Relaxed structures from a DFT study of the reaction SiHCl3* → SiCl3* + H* on Ni/Si-terminated NiSi(111) precovered with 8.6 CO per nm²

They can include metastable forms and reference structures, such as a clean host or a free molecule. Learned potentials proposed many of the starting structures, and made any amorphous part.

A slab (C10Ni42O10Si48), relaxed in rev-vdW-DF2 with the first 51 atoms held:
110
Lattice="12.2077 0 0 -3.6401 9.4845 0 0 0 27.5" pbc="T T F"
Si 10.925 0.632 6
Si 5.643 3.794 6
Si 0.36 6.955 6
Ni 10.224 2.833 6.214
Ni 4.942 5.995 6.214
Ni -0.341 9.156 6.214
Si 5.426 0.475 6.349
Si 0.144 3.637 6.349
Si 7.069 6.798 6.349
Si 1.746 1.488 6.425
Si 8.671 4.65 6.425
Si 3.389 7.811 6.425
Ni 3.874 2.291 6.56
Ni -1.409 5.453 6.56
Ni 5.516 8.614 6.56
Si 8.455 1.331 6.774
Si 3.172 4.492 6.774
Si -2.11 7.654 6.774
Ni 6.365 2.25 7.511
Ni 1.083 5.412 7.511
Ni 8.008 8.573 7.511
Ni -0.119 1.743 7.78
Ni 6.806 4.905 7.78
Ni 1.523 8.066 7.78
Si 9.998 2.662 8.517
Si 4.716 5.824 8.517
Si -0.567 8.985 8.517
Ni 2.372 1.702 8.731
Ni 9.297 4.863 8.731
Ni 4.015 8.025 8.731
Si 6.102 0.357 8.942
Si 4.499 2.505 8.866
Si 0.82 3.518 8.942
Si -0.783 5.667 8.866
Si 7.745 6.68 8.942
Si 6.142 8.828 8.866
Ni 8.229 1.16 9.077
Ni 2.947 4.321 9.077
Ni -2.336 7.483 9.077
Si 0.603 0.2 9.291
Si 7.528 3.361 9.291
Si 2.246 6.522 9.291
Ni 10.721 1.119 10.028
Ni 5.438 4.28 10.028
Ni 0.156 7.441 10.028
Ni 4.236 0.612 10.296
Ni -1.046 3.773 10.296
Ni 5.879 6.934 10.296
Si 2.147 1.531 11.033
Si 9.072 4.692 11.033
Si 3.789 7.854 11.033
Ni 8.356 6.859 11.21
Ni 6.682 0.58 11.284
Ni 1.388 3.736 11.291
Si 8.84 1.385 11.353
Si 5.195 2.418 11.432
Si 3.56 4.555 11.373
Si -1.704 7.674 11.402
Si 6.859 8.705 11.434
Ni 2.039 6.329 11.46
Ni 7.304 3.207 11.634
Si -0.07 5.54 11.578
Ni -3.248 9.472 11.622
Si -0.299 2.232 11.87
Si 6.503 5.418 11.891
Si 1.31 8.512 11.876
Ni 9.748 3.11 12.603
Ni 4.966 8.924 12.636
Ni -0.793 9.463 12.581
Ni 3.309 2.647 12.654
Ni -1.996 5.779 12.837
Ni 4.3 6.294 12.761
Si 8.159 6.612 13.522
Si 6.463 0.34 13.61
Si 2.212 6.615 13.707
Ni 5.877 2.594 13.813
Si 1.15 3.628 13.76
Si 0.946 0.44 13.873
Si 9.517 1.155 13.892
Si 7.91 3.828 13.869
Ni 7.418 8.826 13.867
Si 4.195 4.332 13.985
Si -1.093 7.554 13.985
Si 3.882 1.229 14.265
Ni -0.609 2.096 14.251
Ni 6.207 5.426 14.312
Si 5.369 7.571 14.334
Ni 1.034 8.535 14.288
Si -1.546 4.238 14.419
Ni 0.202 5.705 14.427
C 8.05 0.144 14.554
C 2.782 3.247 14.603
C -2.018 8.693 15.289
O 3.082 2.152 15.469
O 4.612 8.58 15.495
C 6.183 2.391 15.557
C 9.107 4.109 15.569
C 7.376 8.614 15.641
C -0.423 2.12 16.039
C 6.164 5.494 16.107
C 1.279 8.597 16.061
C 0.213 5.641 16.216
O -1.988 8.725 16.486
O 6.33 2.222 16.686
O 8.801 4.143 16.717
O 7.402 8.479 16.784
O -0.233 2.17 17.169
O 6.072 5.561 17.248
O 1.498 8.642 17.186
O 0.305 5.545 17.357
